- a-InGaZnO₄ cooled at a rate of 3 × 10¹² K/s, In atom (neighbours O at 2.00, 2.01, 2.11, 2.35 and 2.58 Å; nearest metal In at 3.36 Å; 4.61 Å from the defect) at an O vacancy (charge +1; the missing O was bonded to 3 Ga; nearest metals Ga at 1.9 Å, Ga at 1.9 Å, Ga at 2.2 Å, Ga at 2.9 Å and Zn at 3.4 Å): LAK on r2SCAN geometries (remark: not checked against measurements; a learned potential made the glass; the isotropic part lacks core polarization; this form is never the stable one in HSE06) ¹¹⁵In Fermi contact hyperfine coupling -20.7 MHz, A_min(¹¹⁵In) (hyperfine principal value of smallest magnitude) -19.9 MHz, middle eigenvalue of the In-115 hyperfine matrix (ordered by magnitude) -20.8 MHz, A_max(¹¹⁵In) (hyperfine principal value of largest magnitude) -21.3 MHz